{"formula": "α-cristobalite SiO2(101) slab bearing 4.9 single silanols (≡Si-OH) per square nanometer of surface", "case": "band of the antisymmetric deformation of CH3 bonded to C (mixed with the scissor of CH2 bonded to C and N; 2 modes per cell) at the reacting site before the step O-Hf(NEtMe)(OH)2* + H2O → O-Hf(OH)3* + HNEtMe (earlier: Hf(NEtMe)4 binds at O-H and loses NEtMe as HNEtMe, then H2O replaces the grafted group's NEtMe with OH, releasing HNEtMe (twice)), 1.6 nm² cell", "xc": "PBEsol", "remark": "such values missed their lab check in r2SCAN+rVV10", "harmonic band position averaged over modes with intensities as weights [1/cm]": 1417}